Calculated properties

PET-MAD-S 1.6 (machine-learned potential) predicts that Sr2Au6Sn (space group Fm-3m, #225) has a formation energy from the elements of -0.56 eV per atom.
RPA@r2SCAN gives YRu3B2 (space group P6/mmm, #191) a formation energy from the elements of -0.46 eV per atom.
PET-OMat-S (machine-learned potential) predicts that Nb3Mn5Co3Al (space group P3m1, #156) has a formation energy from the elements of -0.23 eV per atom.
r2SCAN+D3(BJ) predicts that Zr3Hf2S7Se3 (space group P3m1, #156) has a formation energy from the elements of -1.78 eV per atom.